Hf2S3Se (space group Cm)
functional: rVV10
computed smallest direct gap: 0.879 eV

cubic CeTe (cerium monotelluride) (space group Fm-3m)
functional: DFT (PBEsol)
formation energy: -1.31 eV/atom
experiment: formation enthalpy -336 kJ/mol (calorimetry)

cubic GaAgKCsF6 (space group F-43m), rubidium-for-cesium substitution (RbCs), 1 of 4 replaced
functional: HSE06@PBE
computed widest gap near the Fermi level: 4.336 eV
computed gap between filled and empty levels: 4.336 eV

tetragonal Ru2YSi2(100) (space group I4/mmm), 8.3 Å slab
functional: rev-vdW-DF2
work function: 4.64 eV

orthorhombic SnGaCa2 (space group Amm2), neutral antisite gallium on the tin sublattice (GaSn), 28-atom cell, chemical potentials of the pure elements
functional: PET-OMat-S (machine-learned potential)
formation energy: 0.56 eV

monoclinic SrSO3 (strontium sulfite) (space group P2_1/m), (010) slab, 7.9 Å slab
functional: HSE06@PBE
computed smallest direct gap: 5.607 eV

orthorhombic NaOH (sodium hydroxide) (space group Pbcm), neutral oxygen vacancy (VO), 24-atom cell, chemical potentials of the pure elements
functional: MACE-MPA-0 (machine-learned potential)
formation energy: 4.10 eV

A-type lutetia(0001), 11.4 Å slab
functional: DFT (PBEsol)
mean distance to the nearest neighbour: 2.221 Å
distance between the film's outermost nuclei: 9.885 Å
shortest distance between two atoms: 2.144 Å